Calculated properties

Within PBEsol ΔSCF on r²SCAN+rVV10 geometries, a surface Al atom (bonded to H and 3 N; 0.1 Å below the adsorbate-free surface's top heavy atom) beside intact adsorbed SiH2I2 on bare AlN(10-10) (coverage 1.08 per nm²) (remark: its lab check passed, but had no case like this; its calibration, in a metal, may not carry over; at best metastable, as a reacted form is lower) is found to have a core-level Al 2p3/2 binding energy (from the vacuum level of the adsorbate-free surface, calibrated to one measured line) of 78.41 eV.
A surface Al atom (bonded to 3 O, and to N of the adsorbate; 2.2 Å below the adsorbate-free surface's top heavy atom) beside the adsorbed product of the step O-H* + Zr(NMe2)4 → O-Zr(NMe2)3* + HNMe2 on chlorinated α-Al2O3(0001), with 5.1 terminal Cl and 5.1 bridging OH per nm² (coverage 0.73 per nm²) was studied in HSE06 ΔSCF on r²SCAN+rVV10 geometries (remark: its lab check passed, but had no case like this; its calibration, in a metal, may not carry over; the product may have lower forms), where its core-level Al 2p3/2 binding energy (from the vacuum level of the adsorbate-free surface, calibrated to one measured line) equals 81.05 eV.
A surface Al atom (bonded to 6 Al, and to F of the adsorbate; 0.4 Å above the adsorbate-free surface's top heavy atom) beside reacted hexafluorobutadiene (split into 2 × F (on Al) and C4F4 (on Al)) on uncovered (111) face of aluminum (surface coverage 0.91 nm⁻²) was studied in PBEsol ΔSCF on r²SCAN+rVV10 geometries (remark: its lab check passed, but had no case like this; other products may be lower), where its core-level Al 2p3/2 binding energy (from the Fermi level, calibrated to one measured line) equals 72.87 eV and its core-level Al 2p3/2 binding-energy shift (relative to the substrate's own line) equals 0.23 eV.